Simulation summary

1. monoclinic ZnGaInO4 (P2/m, monoclinic), H_i–V_In pair, Ga and Zn ordered in rows, charge -1, spin 1/2, on the In site with 6 O at a mean 2.19 Å, about Cs symmetry, nucleus: O with 1 Zn at 2.02 Å and 2 In at 2.22 to 2.23 Å, with the most spin: HSE06 hybrid DFT principal ¹⁷O hyperfine value (smallest in size) 81.9 MHz, principal ¹⁷O hyperfine value (middle in size) 82.8 MHz, principal ¹⁷O hyperfine value (largest in size) -315 MHz, core-polarization part of the isotropic ¹⁷O hyperfine coupling 114 MHz
2. gas-phase atomization of ZrH to Zr + H: PBE0-D3(BJ)//ωB97X-D3(BJ) (remark: not checked against measurements; a ground state's spin is unsure; an atom's spin-orbit lowering may be too small) bond dissociation energy at 0 K 2.81 eV
3. AlBr3/Mo(111): rev-vdW-DF2 (remark: some starts fell apart, so it may be short-lived) shortest bond from adsorbate Al to surface Mo 2.67 Å, shortest bond from adsorbate Br to surface Mo 2.58 Å, Al-Br bond length within the adsorbate 2.58 Å
4. OH⁻-induced splitting of InCl2(H2O)-AsH2 (InAs model cluster) at its In–As bond under aqueous conditions, 3 more waters included explicitly, 1 mol dm⁻³ etchant, proceeds by hydrolysis: LC-ωPBE-D3(BJ)/SMD//B3LYP-D4 (remark: this method missed its lab check; includes the metal's uptake of water; the metal may hold too few waters) Gibbs energy of the reactant complex relative to the separated reactants (25 °C) -40.7 kJ/mol, Gibbs energy of the first transition state relative to the separated reactants (3 H transfers, 25 °C) 62.4 kJ/mol, Gibbs energy of the intermediate relative to the separated reactants (with the bond whole and no new group other than water on the metal, 25 °C) -2.3 kJ/mol, Gibbs energy of the second transition state relative to the separated reactants (In-As breaks, 25 °C) 3.5 kJ/mol, Gibbs energy of the product complex relative to the separated reactants (25 °C) 1.6 kJ/mol
5. transition state of the gas-phase silylation RuCp2 + SiH4 → Ru(SiH3)Cp + CpH, singlet channel, step 1 out of 2: ωB97X-D3(BJ) H-C distance (bond that the reaction forms) 2.63 Å, H-C Mayer bond order (bond that the reaction forms) 0.00
6. cyclo[CH2CH2CH2CHCH] adsorbed on Si-terminated NbSi2(10-12): r²SCAN+rVV10//rev-vdW-DF2 (remark: the same calculation in rev-vdW-DF2 missed its lab check on binding energies) harmonic free energy of adsorption at 10 Pa (200 °C) 0.08 eV, harmonic free energy of adsorption at 10 Pa (300 °C) 0.36 eV, harmonic free energy of adsorption at 10 Pa (400 °C) 0.63 eV
7. loss of one I atom from adsorbed SiICH3 to the surface, forming SiCH3* and I*, on Si-terminated MoSi2(112) in the tetragonal phase: r²SCAN+rVV10//rev-vdW-DF2 (remark: the same calculation in rev-vdW-DF2 missed its lab check; the saddle is mainly another motion than the bond's breaking) activation barrier from the adsorbed reactant 0.18 eV
8. amorphous SiO2 with 4.1 OH/nm², reaction O-[C5H15N2Si]* + HfCl4 → O-HfCl3* + [C5H15N2Si]Cl at a full inhibitor layer of tris(dimethylamino)(methyl)silane (bound by SiMe(NMe2)3 + H* → SiC5H15N2* + C2H7N; 1.4 per nm²), 1.45 nm² supercell, gas pressure 10 Pa: transition-state theory on optB88-vdW//r²SCAN+rVV10 (remark: not checked against measurements; an unconfirmed saddle; one patch of a glass that a learned potential made; other bonds change too; the slab has a lower form; with estimated vibrations) log10 of the rate constant of the reaction from the adsorbed state in s⁻¹ (250 °C) -2.1
9. interstitial H near the interface of HfO2/SiO2 on Si0.5Ge0.5(001) strained to Si, 6.7 Å into the Si0.5Ge0.5 from interface 1, the upper (001) face of Si0.5Ge0.5 against SiO2, bonded to 1 Ge + 1 Si at charge +1, bonded to 1 Si at charge -1, Fermi level at the VBM of Si0.5Ge0.5, against H2 molecules: HISS (remark: one site in one model; not checked against measurements) formation energy (charge 0) 1.86 eV, formation energy (charge -1) 2.11 eV
10. gaseous RhF(NH2), name: amidofluororhodium: ωB97M-V//ωB97X-D3(BJ) (remark: a ground state's spin is unsure) electronic energy of the doublet relative to the quartet 0.11 eV
11. acid hydrolysis of the Si–N bond in the silicon nitride cluster model Si(NHSiH3)2(NH2)-NH2 by H3O⁺ in aqueous solution, 3 extra explicit H2O, [etchant] = 1 M, associative pathway: ωB97M-V/SMD//B3LYP-D4 (remark: this method missed its lab check; the vibrations don't confirm a saddle) Gibbs energy of the first transition state relative to the separated reactants (Si-O forms, 25 °C) 5.1 kJ/mol
12. amorphous In-Ga-Zn oxide (In:Ga:Zn = 1:3:2), In atom (bonded to 6 O; 3.00 Å from the defect) at interstitial H (charge +1; as a hydroxyl; nearest metals Ga at 2.4 Å, Zn at 2.5 Å, Ga at 2.9 Å, In at 3.0 Å and In at 3.0 Å): LAK on r²SCAN geometries (remark: such values missed their lab check, which had only other elements; a learned potential made the glass) quadrupole coupling C_Q of ¹¹⁵In 306 MHz
13. W(110) surface carrying 1.2 adsorbed hydrogen atoms per nm², with no termination before adsorption, reaction 1/2 H2(g) → H(surface), in-plane supercell area: 0.85 nm2: RPBE//r²SCAN+rVV10 (remark: r2SCAN+rVV10 missed its lab check) mean reaction energy (from zero up to this coverage) -0.60 eV
14. amorphous HfO2 with 6.7 OH/nm², reaction O-H* + Hf(MeCp)2Me(OMe) → O-Hf(MeCp)2(OMe)* + CH4 (Hf(MeCp)2Me(OMe) = methoxo(methyl)bis(methylcyclopentadienyl)hafnium) at a full inhibitor layer of butanethiol (bound by BuSH + OH* → C4H9S* + H2O; 3.3 per nm²), 1.19 nm² periodic slab model: r²SCAN+rVV10 (remark: not checked against measurements; a surface atom is drawn up, over an unknown barrier; one patch of a glass that a learned potential made; the separated products may be too high) reaction energy (from the separated reactants to the separated products) -0.43 eV
15. gaseous MoF4Cl2⁻, doublet, anion of: dichlorotetrafluoromolybdenum: ωB97X-D3(BJ) shortest Mo-F distance (center to ligand) 1.839 Å, longest Mo-F distance (center to ligand) 1.892 Å, Mo-Cl distance (center to ligand) 2.349 Å, Cl-Mo-Cl angle 180 degrees, Cl-Mo-F angle 90 degrees, smallest F-Mo-F angle 90 degrees
16. ligand redistribution TiF4(g) + BCl3(g) → TiClF3(g) + BCl2F(g): ωB97X-D3(BJ) transition-state entropy at 298 K and 1 bar (relative to the separated reactants, singlet path) -145.7 J/(mol K), zero-point contribution to the transition-state enthalpy (relative to the separated reactants, singlet path) 1.4 kJ/mol
17. gas-phase reaction [BaF2]2 → 2 BaF2: ωB97M-V//PBE0-D3(BJ) (remark: not checked against measurements) dissociation enthalpy at 298 K 237.1 kJ/mol, Gibbs energy of reaction at 298 K and 1 bar 186 kJ/mol, Gibbs energy of reaction at 500 K and 1 bar 151 kJ/mol, Gibbs energy of reaction at 700 K and 1 bar 116 kJ/mol
18. aq. reaction producing NH3 + GaFCl2(H2O) from HF + GaCl2(NH2)(H2O), undissociated species, c = 1 mol/L, pure H2O as implicit solvent only: ωB97M-V/C-PCM//B3LYP-D4 (remark: checked against only a few measurements) Gibbs energy of reaction at 25 °C 20.8 kJ/mol
19. trigonal V2N (P-31m, trigonal), vacancy-mediated migration of aluminum, substituting for V, as a complex with a vacant V site: r2SCAN meta-GGA Bader charge of Al (in the lowest state) 1.74 e, magnetic moment of Al (in the lowest state) 0.0 μB, relaxation volume (in the lowest state) -2.0 Å³, shortest Al-N distance (in the lowest state) 1.96 Å
20. Cu(111) under 3% of biaxial tension: r²SCAN+rVV10 d-band centre of top-layer Cu relative to the Fermi level -2.52 eV
21. aqueous-phase Ge–H bond breaking by the OH⁻ ion in GeH2(GeH3)-H (a molecular model of germanium), adduct-free direct pathway, 1 M etchant, 3 added explicit waters: LC-ωPBE-D3(BJ)/SMD//B3LYP-D4 (remark: this method missed its lab check) Gibbs energy of the reactant complex relative to the separated reactants (25 °C) 29.6 kJ/mol, Gibbs energy of the intermediate relative to the separated reactants (with the bond broken and a new group on the center, 25 °C) 120.5 kJ/mol, Gibbs energy of the second transition state relative to the separated reactants (H transfer, 25 °C) 128.3 kJ/mol, Gibbs energy of the product complex relative to the separated reactants (25 °C) 21.4 kJ/mol
22. tetragonal HfSiO4 (I4_1/amd, tetragonal), P_Si defect, charge -2, spin 1/2, about C1 symmetry, nucleus: Si with 4 O at 1.66 to 1.75 Å and 1 P at 2.44 Å, 2.44 Å from the atom with the most spin: r²SCAN on HSE06 geometries (remark: this charge is never the stable one; the isotropic part lacks core polarization) isotropic ²⁹Si hyperfine coupling a -48.5 MHz, axial ²⁹Si hyperfine coupling b (A∥ = a + 2b) -4.90 MHz
23. atomic O adsorbed on Ru(0001) precovered with 0.6 cymene per nm², 1.59 nm² cell, cymene: p-cymene: rev-vdW-DF2 (remark: this method missed its lab check on clean surfaces) formation energy (against H2O(g) and H2(g)) -0.70 eV
24. oxygen vacancy near the a-Al2O3/a-InGaZnO4 interface, d_int = 1.6 Å (in a-InGaZnO4, from interface #2): HISS (remark: one site in one model; one charge is only metastable; the glass itself may hold the carrier; includes a wider rearrangement of the stack; a lower structure may be missing; the same calculation in HSE06 missed its lab check) transition level above valence band of amorphous InGaZnO4 (+2/+1) 3.93 eV